Relaxed structures from a DFT study of interstitial C at the coincidence interface of Si-terminated CoSi2(111) with two sheets of graphene

They can include metastable forms and reference structures, such as a clean host or a free molecule. Learned potentials proposed many of the starting structures, and made any amorphous part.

A periodic cell (CCo32Si64), relaxed in r2SCAN+rVV10:
97
Lattice="10.6141 0 0 0 10.6141 0 0 0 10.6141" pbc="T T T"
Co 5.237 5.301 0.024
Co 10.581 5.298 0.025
Co 10.593 10.562 0.023
Si 1.279 1.305 1.335
Si 3.952 1.288 1.293
Si 9.265 1.299 1.327
Si 1.288 3.943 1.33
Si 9.227 3.932 1.315
Si 3.923 3.956 1.333
Si 6.587 3.968 1.326
Si 1.306 6.625 1.321
Si 3.918 6.605 1.344
Si 6.598 6.587 1.335
Si 9.227 6.616 1.329
Si 1.286 9.246 1.341
Si 9.262 9.248 1.336
Si 3.951 9.276 1.308
Si 6.645 1.35 1.378
Si 6.632 9.232 1.356
Co 5.274 2.579 2.608
Co 5.268 7.989 2.596
Co 2.665 10.592 2.599
Co 7.875 10.598 2.614
Co 10.55 2.619 2.656
Co 2.61 5.274 2.656
Co 7.911 5.256 2.654
Co 10.567 7.93 2.654
Si 1.299 1.289 3.968
Si 3.928 1.305 3.985
Si 6.589 1.302 4.013
Si 9.228 1.289 3.983
Si 1.286 3.94 3.975
Si 3.939 3.934 3.967
Si 6.58 3.936 3.984
Si 9.234 3.943 3.994
Si 1.291 6.615 3.973
Si 3.942 6.627 3.957
Si 6.58 6.619 3.968
Si 9.234 6.606 3.978
Si 3.918 9.248 3.984
Si 6.598 9.248 3.995
Si 1.306 9.263 3.955
Si 9.229 9.258 3.973
Co 2.611 2.621 5.328
Co 5.238 5.295 5.29
Co 10.594 5.296 5.288
Co 2.608 7.932 5.312
Co 7.91 7.93 5.328
Co 5.238 10.562 5.285
Co 10.583 10.561 5.289
Co 7.906 2.615 5.388
Si 6.523 1.234 6.576
Si 9.283 1.217 6.592
Si 1.275 1.292 6.643
Si 3.935 1.296 6.622
Si 1.272 3.94 6.644
Si 6.507 3.996 6.593
Si 9.3 4.011 6.573
Si 1.287 6.609 6.644
Si 6.578 6.601 6.648
Si 9.236 6.593 6.642
Si 1.291 9.26 6.646
Si 3.927 9.252 6.628
Si 6.587 9.26 6.617
Si 3.948 3.933 6.652
Si 3.936 6.619 6.651
Si 9.223 9.27 6.65
Co 7.853 0.042 8.026
Co 5.327 2.561 8.024
Co 7.915 2.623 7.962
Co 10.488 2.618 7.969
Co 7.905 5.199 7.969
Co 2.608 5.257 7.965
Co 10.551 7.933 7.964
Co 5.273 7.975 8.007
Co 2.637 10.599 7.99
Si 6.648 9.204 9.23
Si 1.258 1.302 9.283
Si 3.9 1.317 9.271
Si 1.274 3.941 9.293
Si 3.934 3.964 9.29
Si 6.522 4.008 9.349
Si 1.294 6.621 9.297
Si 3.927 6.597 9.279
Si 6.591 6.575 9.284
Si 9.23 6.599 9.293
Si 1.281 9.252 9.28
Si 3.954 9.294 9.298
Si 9.266 9.26 9.286
Si 6.442 1.154 9.431
Si 9.306 1.234 9.351
Si 9.282 3.998 9.367
Co 7.853 2.56 10.544
C 5.046 0.034 10.56
Co 2.633 2.596 10.601
Co 2.666 7.985 10.607
Co 7.875 7.973 10.602

A periodic cell (C84Co36Si72), relaxed in r2SCAN+rVV10 with the first 69 atoms held:
192
Lattice="5.6295 9.7506 0 -11.259 0 0 0 0 20.6422" pbc="T T T"
C -9.938 0.454 15.361
C -2.432 0.453 15.366
C -4.844 0.918 15.366
C -1.091 0.918 15.361
C -7.257 1.382 15.364
C -3.504 1.382 15.369
C -9.669 1.847 15.358
C -5.916 1.847 15.364
C -8.33 2.31 15.364
C -0.823 2.311 15.358
C -3.235 2.775 15.366
C 0.517 2.775 15.361
C -5.648 3.239 15.358
C -1.894 3.239 15.364
C -8.061 3.704 15.366
C -4.308 3.704 15.361
C -6.72 4.168 15.361
C 0.786 4.169 15.366
C -1.627 4.632 15.364
C 2.126 4.632 15.369
C -4.04 5.097 15.358
C -0.287 5.098 15.364
C -6.452 5.561 15.358
C -2.7 5.56 15.364
C -5.112 6.025 15.361
C 2.394 6.025 15.366
C -0.019 6.489 15.358
C 3.735 6.489 15.364
C -2.432 6.954 15.366
C 1.321 6.954 15.361
C -4.844 7.419 15.366
C -1.091 7.419 15.361
C -3.504 7.883 15.369
C 4.002 7.883 15.364
C -5.916 8.348 15.364
C 1.59 8.347 15.358
C -0.823 8.812 15.358
C 2.929 8.811 15.364
C -3.236 9.276 15.366
C 0.517 9.275 15.361
C -1.895 9.74 15.364
C 5.611 9.74 15.358
Si -9.134 0.296 18.769
Si -5.378 0.299 18.769
Si -1.629 0.3 18.769
Si -3.504 3.547 18.769
Si 0.252 3.55 18.769
Si -7.258 3.551 18.769
Si -5.378 6.8 18.769
Si -1.629 6.801 18.769
Si 2.125 6.797 18.769
Co -9.133 2.464 19.424
Co -5.382 2.466 19.424
Co -1.626 2.467 19.424
Co -7.255 5.717 19.424
Co -3.503 5.714 19.424
Co 0.248 5.716 19.424
Co -5.382 8.966 19.424
Co -1.626 8.968 19.424
Co 2.126 8.964 19.424
Si -7.257 1.382 20.189
Si -3.504 1.382 20.186
Si 0.249 1.382 20.189
Si -5.38 4.632 20.189
Si -1.627 4.632 20.189
Si 2.126 4.632 20.186
Si -3.504 7.883 20.186
Si 0.249 7.883 20.189
Si 4.002 7.883 20.189
Si -9.131 2.469 1.068
Si -5.379 2.471 1.071
Si -1.626 2.469 1.067
Si -7.254 5.72 1.066
Si -3.503 5.72 1.066
Si 0.251 5.721 1.066
Si -5.379 8.966 1.063
Si -1.627 8.969 1.069
Si 2.129 8.968 1.069
Co -3.5 1.385 1.848
Co 0.252 1.384 1.842
Co -5.378 4.644 1.849
Co -1.625 4.638 1.843
Co 2.129 4.639 1.842
Co -3.503 7.884 1.838
Co 0.251 7.887 1.848
Co 4.006 7.883 1.84
Co -7.257 1.385 1.851
Si -9.132 0.3 2.586
Si -5.378 0.304 2.591
Si -1.625 0.3 2.585
Si -7.253 3.556 2.578
Si -3.502 3.555 2.579
Si 0.253 3.553 2.572
Si -5.378 6.806 2.599
Si -1.627 6.804 2.58
Si 2.13 6.804 2.581
Si 0.246 1.384 4.132
Si -1.629 4.632 4.141
Si 2.122 4.633 4.14
Si -5.383 4.659 4.147
Si -3.498 7.888 4.12
Si 3.992 7.887 4.121
Si -7.264 1.377 4.153
Si -3.503 1.378 4.151
Si 0.246 7.883 4.15
Co -9.146 0.293 4.895
Co -5.383 0.299 4.896
Co -1.621 0.293 4.893
Co 0.247 3.549 4.87
Co -7.253 3.554 4.878
Co -3.513 3.554 4.878
Co -5.382 6.85 4.917
Co -1.638 6.803 4.886
Co 2.131 6.804 4.889
Si -9.124 2.474 5.644
Si -1.641 2.474 5.643
Si 0.247 5.722 5.641
Si -5.382 2.47 5.665
Si -7.279 5.701 5.659
Si -3.485 5.701 5.659
Si -5.382 9.004 5.677
Si -1.623 8.967 5.654
Si 2.117 8.968 5.657
Si -5.383 6.721 7.086
Si -9.162 0.286 7.172
Si -5.381 0.282 7.198
Si -1.6 0.284 7.17
Si -7.268 3.545 7.184
Si -3.495 3.544 7.183
Si 0.248 3.559 7.164
Si -1.637 6.782 7.189
Si 2.135 6.783 7.192
Co -9.136 2.418 7.936
Co -1.626 2.416 7.935
Co 0.248 5.72 7.912
Co -5.382 2.472 7.964
Co -7.256 5.7 7.955
Co -3.505 5.697 7.953
Co -1.69 8.966 7.95
Co 2.189 8.967 7.955
Si -7.231 1.39 8.584
Si -3.533 1.392 8.579
Si 0.249 1.479 8.589
Si -1.616 4.604 8.571
Si 2.112 4.606 8.567
Si 0.249 7.896 8.565
Si -5.38 4.614 8.696
Si -3.418 7.841 8.748
Si 3.926 7.845 8.748
Co -5.376 6.902 9.229
C -6.302 0.339 12.012
C -2.55 0.34 12.019
C -8.716 0.805 12.008
C -4.963 0.804 12.02
C -7.375 1.269 12.01
C 0.131 1.269 12.017
C -9.787 1.733 12.016
C -2.281 1.733 12.021
C -4.694 2.196 12.029
C -0.941 2.197 12.022
C -7.106 2.662 12.023
C -3.354 2.66 12.026
C -5.766 3.124 12.036
C 1.74 3.126 12.016
C -8.179 3.589 12.021
C -0.672 3.589 12.014
C -3.085 4.053 12.023
C 0.668 4.054 12.011
C -5.498 4.516 12.038
C -1.744 4.518 12.012
C -7.911 4.982 12.02
C -4.156 4.98 12.029
C -6.572 5.443 12.022
C 0.936 5.447 12.011
C -1.475 5.911 12.011
C 2.276 5.911 12.01
C -3.886 6.371 12.002
C -0.137 6.375 12.013
C -6.305 6.837 11.98
C -2.548 6.839 12.006
C -4.961 7.303 11.961
C 2.542 7.305 12.012
C 0.13 7.769 12.014
C 3.881 7.77 12.004
C -2.282 8.233 12.001
C 1.471 8.234 12.018
C -4.695 8.701 11.988
C -0.942 8.698 12.012
C -3.355 9.163 12
C 4.152 9.162 12.01
C 1.74 9.626 12.02
C 5.492 9.626 12.008

A periodic cell (C85Co36Si72), relaxed in r2SCAN+rVV10 with the first 69 atoms held:
193
Lattice="5.6295 9.7506 0 -11.259 0 0 0 0 20.6422" pbc="T T T"
C -9.938 0.454 15.361
C -2.432 0.453 15.366
C -4.844 0.918 15.366
C -1.091 0.918 15.361
C -7.257 1.382 15.364
C -3.504 1.382 15.369
C -9.669 1.847 15.358
C -5.916 1.847 15.364
C -8.33 2.31 15.364
C -0.823 2.311 15.358
C -3.235 2.775 15.366
C 0.517 2.775 15.361
C -5.648 3.239 15.358
C -1.894 3.239 15.364
C -8.061 3.704 15.366
C -4.308 3.704 15.361
C -6.72 4.168 15.361
C 0.786 4.169 15.366
C -1.627 4.632 15.364
C 2.126 4.632 15.369
C -4.04 5.097 15.358
C -0.287 5.098 15.364
C -6.452 5.561 15.358
C -2.7 5.56 15.364
C -5.112 6.025 15.361
C 2.394 6.025 15.366
C -0.019 6.489 15.358
C 3.735 6.489 15.364
C -2.432 6.954 15.366
C 1.321 6.954 15.361
C -4.844 7.419 15.366
C -1.091 7.419 15.361
C -3.504 7.883 15.369
C 4.002 7.883 15.364
C -5.916 8.348 15.364
C 1.59 8.347 15.358
C -0.823 8.812 15.358
C 2.929 8.811 15.364
C -3.236 9.276 15.366
C 0.517 9.275 15.361
C -1.895 9.74 15.364
C 5.611 9.74 15.358
Si -9.134 0.296 18.769
Si -5.378 0.299 18.769
Si -1.629 0.3 18.769
Si -3.504 3.547 18.769
Si 0.252 3.55 18.769
Si -7.258 3.551 18.769
Si -5.378 6.8 18.769
Si -1.629 6.801 18.769
Si 2.125 6.797 18.769
Co -9.133 2.464 19.424
Co -5.382 2.466 19.424
Co -1.626 2.467 19.424
Co -7.255 5.717 19.424
Co -3.503 5.714 19.424
Co 0.248 5.716 19.424
Co -5.382 8.966 19.424
Co -1.626 8.968 19.424
Co 2.126 8.964 19.424
Si -7.257 1.382 20.189
Si -3.504 1.382 20.186
Si 0.249 1.382 20.189
Si -5.38 4.632 20.189
Si -1.627 4.632 20.189
Si 2.126 4.632 20.186
Si -3.504 7.883 20.186
Si 0.249 7.883 20.189
Si 4.002 7.883 20.189
Si -9.134 2.463 1.064
Si -5.382 2.47 1.07
Si -1.627 2.463 1.065
Si -7.257 5.718 1.065
Si -3.503 5.717 1.065
Si 0.249 5.708 1.067
Si -5.381 8.963 1.064
Si -1.64 8.968 1.071
Si 2.137 8.968 1.07
Co 0.249 1.379 1.844
Co -5.381 4.644 1.836
Co -1.633 4.624 1.85
Co 2.131 4.623 1.847
Co 0.248 7.883 1.827
Co -7.262 1.388 1.856
Co -3.5 1.388 1.854
Co -3.518 7.875 1.855
Co 4.014 7.875 1.857
Si -9.136 0.297 2.586
Si -5.381 0.296 2.58
Si -1.628 0.298 2.586
Si -7.26 3.546 2.606
Si -3.503 3.546 2.607
Si 0.248 3.545 2.578
Si -5.382 6.806 2.647
Si -1.627 6.796 2.575
Si 2.121 6.795 2.574
Si 0.245 1.384 4.125
Si -1.635 4.614 4.144
Si 2.127 4.613 4.143
Si -5.384 4.664 4.059
Si -3.502 7.874 4.139
Si 0.244 7.872 4.117
Si 3.994 7.873 4.139
Si -7.263 1.387 4.152
Si -3.506 1.387 4.152
Co -9.141 0.29 4.896
Co -5.385 0.259 4.882
Co -1.629 0.288 4.897
Co 0.245 3.528 4.886
Co -7.219 3.58 4.942
Co -3.55 3.58 4.943
Co -1.612 6.799 4.873
Co 2.101 6.799 4.872
Co -5.385 6.796 5.038
Si -5.386 2.363 5.629
Si 0.244 5.692 5.64
Si -7.338 5.762 5.645
Si -3.433 5.761 5.646
Si -5.385 8.995 5.577
Si -9.132 2.456 5.668
Si -1.638 2.456 5.668
Si -1.631 8.95 5.653
Si 2.119 8.951 5.654
Co -5.385 4.609 6.406
Si -9.182 0.245 7.184
Si -1.587 0.244 7.185
Si -5.385 0.269 7.192
Si 0.245 3.525 7.171
Si -1.613 6.765 7.159
Si 2.101 6.766 7.156
Si -7.346 3.522 7.253
Si -3.423 3.522 7.252
Si -5.385 7.139 7.37
C -5.384 9.155 7.608
Co -5.385 2.498 7.908
Co -7.145 5.74 7.93
Co -3.627 5.739 7.93
Co 0.245 5.691 7.931
Co -9.171 2.379 7.971
Co -1.599 2.378 7.97
Co -1.673 8.965 7.965
Co 2.163 8.965 7.966
Si 0.244 1.296 8.601
Si -7.22 1.383 8.57
Si -3.551 1.384 8.564
Si -1.655 4.622 8.591
Si 2.144 4.623 8.584
Si 0.244 7.873 8.557
Si -5.386 4.555 8.79
Si -3.257 7.719 8.753
Si 3.741 7.715 8.756
C -6.208 0.366 12.006
C -2.455 0.367 12.008
C -8.622 0.831 12.012
C -4.868 0.83 12.007
C -7.281 1.295 12.006
C 0.226 1.296 12.017
C -9.693 1.76 12.018
C -2.187 1.76 12.01
C -4.6 2.223 12.017
C -0.847 2.224 12.016
C -7.012 2.689 12.018
C -3.26 2.688 12.014
C -9.425 3.152 12.016
C -5.672 3.151 12.029
C -8.085 3.616 12.019
C -0.578 3.616 12.011
C -2.992 4.081 12.019
C 0.761 4.08 12.012
C -5.404 4.545 12.037
C -1.651 4.545 12.011
C -7.817 5.01 12.026
C -4.063 5.009 12.034
C -6.477 5.474 12.036
C 1.029 5.473 12.014
C -1.382 5.938 12.015
C 2.369 5.937 12.018
C -3.795 6.402 12.031
C -0.043 6.401 12.016
C -6.208 6.866 12.028
C -2.455 6.867 12.023
C -4.868 7.33 12.024
C 2.637 7.331 12.018
C 0.226 7.795 12.014
C 3.978 7.795 12.017
C -2.186 8.261 12.021
C 1.566 8.259 12.014
C -4.6 8.724 12.014
C -0.847 8.724 12.015
C -3.259 9.189 12.016
C 4.247 9.189 12.011
C -5.672 9.653 12.012
C 1.835 9.652 12.008

A periodic cell (C84Co36Si72), relaxed in r2SCAN+rVV10 with the first 69 atoms held:
192
Lattice="5.6295 9.7506 0 -11.259 0 0 0 0 20.6422" pbc="T T T"
C -9.938 0.454 15.361
C -2.432 0.453 15.366
C -4.844 0.918 15.366
C -1.091 0.918 15.361
C -7.257 1.382 15.364
C -3.504 1.382 15.369
C -9.669 1.847 15.358
C -5.916 1.847 15.364
C -8.33 2.31 15.364
C -0.823 2.311 15.358
C -3.235 2.775 15.366
C 0.517 2.775 15.361
C -5.648 3.239 15.358
C -1.894 3.239 15.364
C -8.061 3.704 15.366
C -4.308 3.704 15.361
C -6.72 4.168 15.361
C 0.786 4.169 15.366
C -1.627 4.632 15.364
C 2.126 4.632 15.369
C -4.04 5.097 15.358
C -0.287 5.098 15.364
C -6.452 5.561 15.358
C -2.7 5.56 15.364
C -5.112 6.025 15.361
C 2.394 6.025 15.366
C -0.019 6.489 15.358
C 3.735 6.489 15.364
C -2.432 6.954 15.366
C 1.321 6.954 15.361
C -4.844 7.419 15.366
C -1.091 7.419 15.361
C -3.504 7.883 15.369
C 4.002 7.883 15.364
C -5.916 8.348 15.364
C 1.59 8.347 15.358
C -0.823 8.812 15.358
C 2.929 8.811 15.364
C -3.236 9.276 15.366
C 0.517 9.275 15.361
C -1.895 9.74 15.364
C 5.611 9.74 15.358
Si -9.134 0.296 18.769
Si -5.378 0.299 18.769
Si -1.629 0.3 18.769
Si -3.504 3.547 18.769
Si 0.252 3.55 18.769
Si -7.258 3.551 18.769
Si -5.378 6.8 18.769
Si -1.629 6.801 18.769
Si 2.125 6.797 18.769
Co -9.133 2.464 19.424
Co -5.382 2.466 19.424
Co -1.626 2.467 19.424
Co -7.255 5.717 19.424
Co -3.503 5.714 19.424
Co 0.248 5.716 19.424
Co -5.382 8.966 19.424
Co -1.626 8.968 19.424
Co 2.126 8.964 19.424
Si -7.257 1.382 20.189
Si -3.504 1.382 20.186
Si 0.249 1.382 20.189
Si -5.38 4.632 20.189
Si -1.627 4.632 20.189
Si 2.126 4.632 20.186
Si -3.504 7.883 20.186
Si 0.249 7.883 20.189
Si 4.002 7.883 20.189
Si -9.138 2.462 1.065
Si -5.382 2.462 1.07
Si -1.624 2.462 1.066
Si -7.26 5.72 1.064
Si -3.502 5.719 1.065
Si 0.248 5.706 1.066
Si -5.382 8.966 1.06
Si -1.64 8.967 1.069
Si 2.136 8.967 1.069
Co -5.381 4.64 1.823
Co 2.13 4.625 1.848
Co 0.248 7.882 1.825
Co -7.268 1.383 1.863
Co -3.495 1.384 1.86
Co 0.249 1.38 1.854
Co -1.634 4.625 1.851
Co -3.515 7.881 1.853
Co 4.011 7.881 1.855
Si -9.14 0.296 2.607
Si -5.38 0.295 2.572
Si -1.623 0.296 2.607
Si -7.26 3.546 2.6
Si -3.504 3.546 2.601
Si 0.248 3.544 2.584
Si -5.382 6.807 2.622
Si -1.63 6.8 2.574
Si 2.124 6.8 2.575
Si -5.387 4.645 4.042
Si 0.242 1.374 4.138
Si -1.636 4.611 4.147
Si 2.12 4.61 4.145
Si -3.514 7.872 4.138
Si 0.242 7.869 4.118
Si 3.997 7.871 4.137
Si -7.283 1.371 4.16
Si -3.492 1.371 4.158
Co -9.163 0.278 4.928
Co -5.388 0.258 4.865
Co -1.614 0.278 4.928
Co 0.241 3.532 4.894
Co -7.218 3.569 4.93
Co -3.557 3.569 4.931
Co -1.61 6.797 4.873
Co 2.092 6.797 4.873
Co -5.388 6.763 4.973
Si -5.388 2.359 5.614
Si -7.35 5.749 5.626
Si -3.426 5.749 5.627
Si -9.129 2.464 5.666
Si -1.648 2.463 5.667
Si 0.241 5.7 5.655
Si -5.388 8.948 5.676
Si -1.625 8.952 5.656
Si 2.108 8.952 5.658
Co -5.388 4.639 6.396
Si -9.176 0.259 7.213
Si -5.388 0.276 7.181
Si -1.6 0.256 7.212
Si -7.341 3.504 7.241
Si -3.433 3.505 7.242
Si 0.241 3.531 7.197
Si -1.626 6.769 7.182
Si 2.108 6.769 7.181
Si -5.391 7.006 7.295
Co -5.388 2.503 7.877
Co -7.18 5.693 7.903
Co -3.598 5.695 7.904
Co 0.241 5.7 7.94
Co -9.152 2.401 7.973
Co -1.624 2.399 7.974
Co -1.655 8.959 7.958
Co 2.136 8.959 7.96
Si -7.214 1.376 8.576
Si -3.564 1.377 8.57
Si 0.242 1.433 8.62
Si -1.647 4.626 8.593
Si 2.128 4.626 8.586
Si -3.406 7.801 8.606
Si 3.884 7.797 8.612
Si 0.24 7.872 8.569
Si -5.39 4.562 8.797
C -6.229 0.389 12.002
C -2.477 0.39 12.001
C -8.643 0.854 12.004
C -4.889 0.854 12.005
C -7.302 1.318 12.002
C 0.204 1.319 12.008
C -9.714 1.783 12.012
C -2.208 1.783 12.007
C -4.622 2.247 12.017
C -0.869 2.247 12.011
C -7.034 2.712 12.016
C -3.281 2.711 12.013
C -5.694 3.175 12.028
C 1.813 3.175 12.012
C -8.106 3.64 12.016
C -0.6 3.639 12.007
C -3.014 4.104 12.015
C 0.74 4.104 12.008
C -5.426 4.568 12.033
C -1.673 4.568 12.005
C -7.838 5.033 12.019
C -4.085 5.033 12.028
C -6.499 5.497 12.028
C 1.007 5.497 12.007
C -1.404 5.962 12.005
C 2.348 5.961 12.008
C -3.817 6.425 12.017
C -0.064 6.425 12.007
C -6.23 6.889 12.013
C -2.477 6.89 12.008
C -4.889 7.353 12.008
C 2.615 7.354 12.004
C 0.204 7.818 12.004
C 3.957 7.818 12.001
C -2.208 8.284 12.006
C 1.545 8.283 12.003
C -4.622 8.747 11.999
C -0.869 8.747 12.005
C -3.281 9.212 12.002
C 4.225 9.212 11.998
C 1.813 9.675 12.002
C 5.565 9.676 12

A slab (C85Co36Si72), relaxed in r2SCAN+rVV10 with the first 69 atoms held:
193
Lattice="5.6295 9.7506 0 -11.259 0 0 0 0 30.24" pbc="T T F"
C -9.938 0.454 9.83
C -2.432 0.453 9.834
C -4.844 0.918 9.834
C -1.091 0.918 9.83
C -7.257 1.382 9.833
C -3.504 1.382 9.837
C -9.669 1.847 9.827
C -5.916 1.847 9.832
C -8.33 2.31 9.832
C -0.823 2.311 9.827
C -3.235 2.775 9.834
C 0.517 2.775 9.83
C -5.648 3.239 9.827
C -1.894 3.239 9.832
C -8.061 3.704 9.834
C -4.308 3.704 9.83
C -6.72 4.168 9.83
C 0.786 4.169 9.834
C -1.627 4.632 9.833
C 2.126 4.632 9.837
C -4.04 5.097 9.827
C -0.287 5.098 9.832
C -6.452 5.561 9.827
C -2.7 5.56 9.832
C -5.112 6.025 9.83
C 2.394 6.025 9.834
C -0.019 6.489 9.827
C 3.735 6.489 9.832
C -2.432 6.954 9.834
C 1.321 6.954 9.83
C -4.844 7.419 9.834
C -1.091 7.419 9.83
C -3.504 7.883 9.837
C 4.002 7.883 9.833
C -5.916 8.348 9.832
C 1.59 8.347 9.827
C -0.823 8.812 9.827
C 2.929 8.811 9.832
C -3.236 9.276 9.834
C 0.517 9.275 9.83
C -1.895 9.74 9.832
C 5.611 9.74 9.827
Si -9.134 0.296 13.237
Si -5.378 0.299 13.237
Si -1.629 0.3 13.237
Si -3.504 3.547 13.237
Si 0.252 3.55 13.237
Si -7.258 3.551 13.237
Si -5.378 6.8 13.237
Si -1.629 6.801 13.237
Si 2.125 6.797 13.237
Co -9.133 2.464 13.892
Co -5.382 2.466 13.892
Co -1.626 2.467 13.892
Co -7.255 5.717 13.892
Co -3.503 5.714 13.892
Co 0.248 5.716 13.892
Co -5.382 8.966 13.892
Co -1.626 8.968 13.892
Co 2.126 8.964 13.892
Si -7.257 1.382 14.658
Si -3.504 1.382 14.655
Si 0.249 1.382 14.657
Si -5.38 4.632 14.657
Si -1.627 4.632 14.658
Si 2.126 4.632 14.655
Si -3.504 7.883 14.655
Si 0.249 7.883 14.657
Si 4.002 7.883 14.658
C -6.19 0.345 6.457
C -2.437 0.345 6.458
C -8.603 0.809 6.457
C -4.85 0.809 6.458
C -7.262 1.273 6.458
C 0.244 1.273 6.457
C -9.675 1.737 6.457
C -2.169 1.738 6.457
C -4.582 2.202 6.457
C -0.829 2.202 6.457
C -6.994 2.666 6.457
C -3.241 2.666 6.458
C -9.407 3.131 6.457
C -5.654 3.13 6.457
C -8.067 3.595 6.458
C -0.561 3.595 6.457
C -2.973 4.059 6.457
C 0.78 4.059 6.458
C -5.386 4.524 6.457
C -1.633 4.523 6.458
C -7.799 4.988 6.457
C -4.046 4.988 6.457
C -6.458 5.452 6.457
C 1.048 5.452 6.457
C -1.365 5.916 6.457
C 2.388 5.916 6.458
C -3.777 6.381 6.457
C -0.024 6.381 6.457
C -6.19 6.845 6.457
C -2.437 6.845 6.458
C -4.85 7.309 6.458
C 2.656 7.309 6.457
C 0.244 7.774 6.457
C 3.997 7.774 6.458
C -2.169 8.238 6.457
C 1.584 8.238 6.457
C -4.582 8.702 6.457
C -0.829 8.702 6.457
C -3.241 9.166 6.458
C 4.265 9.167 6.457
C -5.654 9.631 6.457
C 1.852 9.631 6.457
Si -9.134 2.463 16.175
Si -5.381 2.471 16.181
Si -1.627 2.464 16.175
Si -7.257 5.719 16.175
Si -3.503 5.718 16.176
Si 0.249 5.709 16.178
Si -5.381 8.963 16.175
Si -1.639 8.968 16.182
Si 2.137 8.968 16.181
Co -5.38 4.645 16.947
Co 0.249 7.883 16.939
Co -7.261 1.388 16.967
Co -3.5 1.389 16.966
Co 0.249 1.379 16.955
Co -1.633 4.625 16.961
Co 2.131 4.624 16.958
Co -3.517 7.876 16.966
Co 4.014 7.876 16.969
Si -9.135 0.298 17.698
Si -5.381 0.297 17.693
Si -1.627 0.298 17.698
Si -7.26 3.547 17.718
Si -3.503 3.547 17.719
Si 0.249 3.546 17.69
Si -1.627 6.797 17.688
Si 2.122 6.795 17.688
Si -5.382 6.807 17.76
Si 0.246 1.385 19.236
Si -5.383 4.666 19.172
Si 0.246 7.873 19.229
Si -7.262 1.388 19.264
Si -3.506 1.388 19.264
Si -1.635 4.615 19.256
Si 2.128 4.615 19.255
Si -3.502 7.875 19.251
Si 3.995 7.874 19.251
Co -9.139 0.291 20.008
Co -5.384 0.259 19.996
Co -1.629 0.29 20.009
Co 0.246 3.53 19.998
Co -1.612 6.8 19.988
Co 2.103 6.8 19.987
Co -7.218 3.583 20.054
Co -3.549 3.582 20.055
Co -5.384 6.797 20.152
Si -5.385 2.365 20.74
Si -5.384 8.996 20.686
Si -9.131 2.457 20.779
Si -1.637 2.457 20.779
Si 0.245 5.694 20.753
Si -7.335 5.763 20.761
Si -3.433 5.763 20.761
Si -1.632 8.952 20.767
Si 2.122 8.952 20.768
Co -5.384 4.609 21.524
Si -9.187 0.244 22.3
Si -1.58 0.244 22.3
Si -5.384 0.268 22.305
Si 0.246 3.525 22.282
Si -1.615 6.767 22.274
Si 2.107 6.768 22.273
Si -7.345 3.526 22.363
Si -3.422 3.525 22.363
Si -5.384 7.146 22.489
C -5.385 9.158 22.712
Co -5.384 2.498 23.017
Co -7.142 5.742 23.046
Co -3.626 5.741 23.046
Co 0.246 5.692 23.042
Co -9.169 2.381 23.081
Co -1.598 2.381 23.081
Co -1.674 8.965 23.079
Co 2.166 8.965 23.08
Si 0.245 1.302 23.728
Si -7.22 1.385 23.673
Si -3.55 1.386 23.674
Si -1.655 4.623 23.7
Si 2.145 4.623 23.7
Si 0.245 7.873 23.667
Si -5.385 4.552 23.917
Si -3.248 7.714 23.892
Si 3.739 7.713 23.891
